Computed values

| formula | space group | case | theory | remark | result |
|---|---|---|---|---|---|
| Cd3Hg2ZnS6 | P3m1 | P substituting for S (next to 4 Cd), 1 in 18 | DD-r²SCANH | - | computed occupied-unoccupied gap 0.000 eV |
| monoclinic VAlO3 (vanadium aluminum oxide) | No. 11 | - | r²SCAN | not the ground state | magnetization M 0.4 μB per atom |
| tetragonal Mn-Ir-Al compound MnIr2Al3 | No. 123 | (1 0 1) facet, film 11.2 angstroms in thickness | HSE | - | magnetization M 0.6 μB per atom |
| Cd3HgSeS3 | Amm2 | - | r²SCAN | - | harmonic mean of the directional hole effective masses 0.229 m_e; G_Hill 15.89 GPa; E_Hill 43.68 GPa; ΔE_mix vs. Amm2 Cd3HgS4 and Amm2 Cd3HgSe4 0.958 meV atom⁻¹; ν_H 0.374; longitudinal wave speed c_L in a polycrystal 3.759 km/s |
| tetragonal Cs2Sr2AsBi | No. 99 | neutral As_i center, 24 atoms/cell | GGA-PBEsol | - | total spin magnetic moment of the cell 1 μB; maximum local spin moment 0.175 μB |
| monoclinic Ga8TeSe5S2 | No. 6 | neutral Vac_Ga center (site 5 of 8), 32-atom supercell, referenced to the pure elements | DFT-LDA | doubtful: it includes the strain energy of another functional's geometry | formation energy 2.5 eV |
| orthorhombic Ag3PTe4 | No. 31 | (1 0 0) facet, film 17.3 angstroms in thickness | HSE | - | electron affinity 3.6 eV |
| tetragonal Nb-Mo-Ru compound Nb5Mo4Ru | No. 123 | (1 1 0) facet, film 6.8 angstroms in thickness | HSE | doubtful: it includes the strain energy of another functional's geometry | surface energy γ 3.0 J m⁻² |